First-principles data

beryllium mercury zinc telluride BeHgZnTe3 in Imm2, orthorhombic | sX-LDA | calculated energy gap 1.42 eV